DFT results

HgGeTe (P3m1, No. 156) / optB86b-vdW / mean density of states in a window of roughly ±0.4 eV centred on E_F: 0.201 states/eV per atom
AgCuBr2Cl2 (C2, No. 5) / OFR2 (remark: not the ground state) / mean density of states in a window of roughly ±0.4 eV centred on E_F: 0.671 states/eV per atom / maximum local spin moment: 0.003 μB
ytterbium niobium oxide (Yb6NbO12) (R-3, No. 148) / r²SCAN (remark: doubtful: two programs disagree under PBEsol) / mean density of states in a window of roughly ±0.4 eV centred on E_F: 2.373 states/eV per atom
In2GaBSb4 (Pmm2) / PBEsol+D3 / mean density of states in a window of roughly ±0.4 eV centred on E_F: 0.090 states/eV per atom
Ba3Pt3Al2ZnIn3 (Cm) / r²SCAN / mean density of states in a window of roughly ±0.4 eV centred on E_F: 0.538 states/eV per atom / maximum zone-centre vibrational frequency of the computational cell: 306.0 cm⁻¹ / energy of mixing ΔE_mix (reference states: BaPtZnIn and BaPtAlIn, both in space group R3m): -5.039 meV per atom
calcium molybdenum oxide (CaMo2O5) (Pmmn, No. 59), on the lattice of CaV2O5 / GGA-PBEsol / mean density of states in a window of roughly ±0.4 eV centred on E_F: 0.555 states/eV per atom
barium aluminum nickel germanide (BaAlNiGe2) (F222, No. 22) / optB88-vdW / mean density of states in a window of roughly ±0.4 eV centred on E_F: 0.361 states/eV per atom
ZrTiZn10 (C2/m) / r²SCAN / mean density of states in a window of roughly ±0.4 eV centred on E_F: 0.396 states/eV per atom / maximum zone-centre vibrational frequency of the computational cell: 253.8 cm⁻¹ / energy of mixing ΔE_mix (reference states: ZrZn5 and TiZn5, both in space group Cmmm): 6.717 meV per atom
hafnium tungsten selenide (HfW4Se10) (P-3m1, No. 164) / GFN1-xTB (tight binding) / mean density of states in a window of roughly ±0.4 eV centred on E_F: 0.523 states/eV per atom / VRH shear modulus G: 28.96 GPa / Hill-averaged Young's modulus: 72.29 GPa / C11: 112.0 GPa / C12: 11.79 GPa / C13: 28.74 GPa
titanium aluminum indium nitride (Ti6AlInN2) (Fm-3m, No. 225) / vdW-DF-cx / mean density of states in a window of roughly ±0.4 eV centred on E_F: 1.093 states/eV per atom
intermetallic Cu3Sn (Immm, No. 71) / DFT-LDA / mean density of states in a window of roughly ±0.4 eV centred on E_F: 0.262 states/eV per atom
silver indium antimonide (AgInSb) (Ima2, No. 46) / HSE (remark: doubtful: the k-mesh, or the interpolation on it, may be too coarse) / mean density of states in a window of roughly ±0.4 eV centred on E_F: 0.352 states/eV per atom
intermetallic CaAg3Au2 (Imm2, No. 44) / GGA-PBEsol / mean density of states in a window of roughly ±0.4 eV centred on E_F: 0.375 states/eV per atom / VRH shear modulus G: 33.92 GPa / Hill-averaged Young's modulus: 91.51 GPa / maximum zone-centre vibrational frequency of the computational cell: 245.3 cm⁻¹ / energy of mixing ΔE_mix (reference states: CaAu5 and CaAg5, both in space group F-43m): -45.19 meV per atom / ν_VRH: 0.349
intermetallic LuScIn2 (P4/mmm, No. 123) / GGA-PBEsol / mean density of states in a window of roughly ±0.4 eV centred on E_F: 0.798 states/eV per atom / maximum zone-centre vibrational frequency of the computational cell: 213.4 cm⁻¹ / energy of mixing ΔE_mix (reference states: ScIn and LuIn, both in space group P4/mmm): 7.021 meV per atom
Ta2Ni4Al3Ge3 (I4/mmm) / MS-B86bl / mean density of states in a window of roughly ±0.4 eV centred on E_F: 0.326 states/eV per atom
Hg2Pb4Se2TeS3 (C2, No. 5), on the lattice of Cd4Hg2Se2TeS3 / rev-vdW-DF2 / mean density of states in a window of roughly ±0.4 eV centred on E_F: 0.254 states/eV per atom
TaZr2Se4Te2 (C2/m, No. 12) / BEEF-vdW / mean density of states in a window of roughly ±0.4 eV centred on E_F: 0.445 states/eV per atom
intermetallic ZrTiNbPd (Cmm2, No. 35) / optB86b-vdW / mean density of states in a window of roughly ±0.4 eV centred on E_F: 0.987 states/eV per atom
intermetallic TiNb2 (I4/mmm, No. 139) / GGA-PBEsol (remark: doubtful: it relaxed to a cell whose proportions differ from the given one's by over 8%) / mean density of states in a window of roughly ±0.4 eV centred on E_F: 1.562 states/eV per atom
zirconium niobium vanadium nitride (ZrNb4VN6) (R3, No. 146) / optB86b-vdW / mean density of states in a window of roughly ±0.4 eV centred on E_F: 0.330 states/eV per atom
Pb3GeSi10 (R3m, No. 160), on the lattice of Sn3GeSi10 / r²SCAN / mean density of states in a window of roughly ±0.4 eV centred on E_F: 0.113 states/eV per atom
copper sulfide (Cu3S2) (R32, No. 155) / vdW-DF3-opt2 / mean density of states in a window of roughly ±0.4 eV centred on E_F: 0.728 states/eV per atom
Sc6CoNi3Zn2 (I4mm) / GGA-PBEsol / mean density of states in a window of roughly ±0.4 eV centred on E_F: 0.695 states/eV per atom
niobium chromium carbide (NbCr3C4) (Pm-3m, No. 221) / r²SCAN+SOC / mean density of states in a window of roughly ±0.4 eV centred on E_F: 0.549 states/eV per atom / maximum local spin moment: 2.427 μB / maximum absolute site-resolved orbital moment m_orb: 0.029 μB
A15 AuZr3 / HSE / mean density of states in a window of roughly ±0.4 eV centred on E_F: 0.699 states/eV per atom / maximum zone-centre vibrational frequency of the computational cell: 235.1 cm⁻¹
Bi6La3SbAs2 (C2/m, No. 12) / r²SCAN+SOC / mean density of states in a window of roughly ±0.4 eV centred on E_F: 0.587 states/eV per atom
MnCN2 (P-6m2, No. 187), on the lattice of FeCN2 / AM05 / mean density of states in a window of roughly ±0.4 eV centred on E_F: 0.467 states/eV per atom / maximum local spin moment: 3.562 μB
zirconium niobium ruthenium nitride (ZrNbRuN3) (P6_322, No. 182) / rSCAN / mean density of states in a window of roughly ±0.4 eV centred on E_F: 0.525 states/eV per atom
WMo2O8 (P-3m1), +1.5% biaxial strain in the (0001) plane / BEEF-vdW / mean density of states in a window of roughly ±0.4 eV centred on E_F: 0.300 states/eV per atom
MgSc2In (C2/m) / AM05 / mean density of states in a window of roughly ±0.4 eV centred on E_F: 0.906 states/eV per atom
intermetallic Cu5Sn (P2/m, No. 10) / BEEF-vdW / mean density of states in a window of roughly ±0.4 eV centred on E_F: 0.291 states/eV per atom
Sn4GeSe6 (C2/m, No. 12) / AM05 / mean density of states in a window of roughly ±0.4 eV centred on E_F: 0.405 states/eV per atom